Calculated properties

## CuAu-type In<sub>0.5</sub>Ga<sub>0.5</sub>As, substitutional Zn impurity at the Ga site complexed with a substitutional Sn impurity at the In site, alternating In and Ga (001) planes (real alloy largely random), charge state 0
DFT (r2SCAN) results
remark: such values missed their lab check; one k-point can split like atoms by about 0.3 eV
initial-state As 3d core-level binding energy shift relative to the pristine crystal for an atom 4.5 Å from the defect center: 0.37 eV